First-principles data

## Ti5Tc2Zn [P4/mmm]
r²SCAN results
formation enthalpy: -0.36 eV atom⁻¹

## ScCuSi [Pmma]
r²SCAN results
mean atomic volume: 16.2 Å^3/atom

## La2TaON3 [I4mm]
PBEsol, of the electrons alone, at long wavelengths results
n: 3.183
birefringence magnitude: 0.521

## BaCdPb3 [I4mm]
r²SCAN results
width of the hyperbolic energy window: 0.45 eV
chroma: 2
CIELAB L*: 81
red–green coordinate a*: -1
CIE b*: -1
smallest principal value of ħω_p: 1.73 eV

## K3PS4 [Pnma]
r²SCAN+rVV10 results
crystallographic density Dx: 2.18 g/cm^3
cohesion energy: 3.52 eV atom⁻¹

## LiSmSe2 [P3m1]
r²SCAN results
remark: 4f moments left out
total magnetic moment per atom: 0.00 Bohr magnetons per atom

## Zr2CN [R-3m]
linear response in LDA results
maximum Stoner factor: 0.34

## SnHPO3 [Cc]
HSE results
calculated energy band gap: 4.41 eV

## BaSrSb [I4/mmm]
r²SCAN+rVV10 results
crystallographic density Dx: 4.77 g/cm^3
decomposition energy (negative if stable): -10 meV/atom
cohesion energy: 3.44 eV atom⁻¹
N(EF): 0.24 per eV per atom

## LiMg2In2 [C2/m]
r²SCAN, from the optical spectrum results
intraband plasma frequency: 7.18 eV

## CaY2H4O2 [Imm2]
r²SCANh results
calculated energy band gap: 2.14 eV

## K2Zn2O3 [P21/c]
r²SCAN+rVV10 results
mean atomic volume: 14.6 Å^3/atom

## Cs3Ge2Br9 [P3m1]
HSE results
calculated Eg (direct): 1.50 eV

## Zr2InC MAX phase
r²SCAN+rVV10, from the optical spectrum results
intraband plasma frequency: 3.86 eV

## Pt2SbTe2 [P63/mmc]
r²SCAN+rVV10 results
mean atomic volume: 23.2 Å^3/atom

## CuReN2 [P63/mmc]
r²SCAN results
crystallographic density Dx: 10.79 g/cm^3
cohesion energy: 5.42 eV atom⁻¹

## CaGeN2 [P212121]
DFT-LDA results
mean atomic volume: 12.5 Å^3/atom

## AcRhSi [P4/nmm]
r²SCAN results
formation enthalpy: -0.93 eV atom⁻¹

## NaAuTe [Pnma]
r²SCAN+rVV10 results
calculated Eg (direct): 1.77 eV

## SnBrF [P4/nmm]
r²SCAN+rVV10 results
formation enthalpy: -1.62 eV atom⁻¹

## SrAu2Si2 [I4/mmm]
GGA-PBEsol results
ρ(300 K) for 8 nm × 8 nm wire: 25.6 μΩ-cm

## Si(OH)F3 [C2221]
r²SCAN+rVV10 results
calculated smallest direct bandgap minus fundamental bandgap of an isolated layer: 0.00 eV
depth of the highest occupied state below the vacuum level in an isolated layer: 8.87 eV
work function difference ΔΦ between the two faces of a free-standing layer: 0.00 eV
calculated ΔEg (free-standing 1L − bulk): 0.03 eV
total magnetic moment per area of an isolated single layer: 0 μB per nm²

## CuAuCl4 [C2/c]
r²SCAN+D4 results
mean atomic volume: 21.2 Å^3/atom

## KLi2Br3 [Cmc21]
r²SCAN results
largest squared coupling factor of the longitudinal thickness mode: 5.7 %
piezoelectric charge coefficient d33 along the direction of its maximum: 22.7 pC/N
maximum longitudinal piezoelectric stress coefficient: 0.27 C/m2
maximum longitudinal piezoelectric voltage coefficient: 392.4 mV m/N
hydrostatic piezoelectric coefficient dh: 1.1 pC/N
max. piezoelectric shear coefficient d_shear: 34.4 pC/N

## KTlCl4 [I41/a]
HSE results
calculated Eg (direct): 3.65 eV

## Ir5Zn2GeB2 [Pmc21]
r²SCAN results
mean atomic volume: 12.9 Å^3/atom

## NbS2ICl [P-1]
r²SCAN, of the electrons alone results
n: 2.392
birefringence magnitude: 0.477

## SrAu2Bi2 [P21/m]
GGA-PBE results
minimum plasma frequency over all directions: 1.79 eV
largest principal plasma frequency: 4.20 eV
rms electron velocity at the Fermi level: 7.52 10⁵ m/s
ρλ product: 32.3 10⁻¹⁶ Ω m²
product of bulk resistivity and mean free path along the most favourable axis: 22.2 10⁻¹⁶ Ω m²
ρ0λ along the worst transport axis: 98.0 10⁻¹⁶ Ω m²

## Zr4C3Se [R-3m]
r²SCAN results
formation enthalpy: -1.15 eV atom⁻¹

## ZnSe8 [C2]
r²SCAN+rVV10 results
mean atomic volume: 24.1 Å^3/atom

## LaRuGe [P4/nmm]
r²SCAN results
total magnetic moment per atom: 0.00 Bohr magnetons per atom

## TaO(AsO4) [P4/n]
evGW0 results
calculated energy band gap: 6.42 eV